First-principles data

[r2SCAN+rVV10] C22H36N4O8 [P-1, No. 2]: effective mass of electrons at an angle of 18° to [01−1] = 2.7 mₑ, effective mass of electrons at an angle of 18° to the crystallographic b axis = 7.0 mₑ